Computed values

According to r2SCAN+D4, Ga3AsO6 (space group Pm) has a static dielectric constant κ of 11.4. According to r2SCAN+rVV10, TlIF (space group C2/m) has a static dielectric constant κ of 17.0.